Simulation summary

r²SCAN+rVV10 run on rhombohedral NdS2Tl (R-3m, rhombohedral) finished: mean on-site force constant Φ_ii of Tl = 26 N/m, mean on-site force constant Φ_ii of Nd = 127 N/m, mean on-site force constant Φ_ii of S = 82 N/m
r²SCAN + spin-orbit coupling run on monoclinic CdCuGaS3 (Cm, monoclinic) (remark: The undoped crystal's own electrons and holes change the coefficient by 10 μV/K or more up to 10¹⁸ per cm³ at 600 K and up to 10¹⁹ at 900 K, and the second set's often at heavier doping and lower temperature too. Those values, of which some even have their sign reversed, hang on the gap, and on giving electrons and holes the same relaxation time. r2SCAN usually makes a gap too narrow. HSE06 gives these bands a gap of 1.42 eV) finished: n_i at 600 K = 1.5e+17 cm^-3, n_i at 900 K = 1.7e+18 cm^-3
DFT (r2SCAN) run on CaSnV2O8 (C2/m) finished: formation enthalpy = -2.58 eV atom⁻¹
DFT (r2SCAN) run on hexagonal Ga3Tb (P63/mmc, hexagonal) finished: average Tb vibrational frequency ω_av = 102 cm⁻¹, average Ga vibrational frequency ω_av = 140 cm⁻¹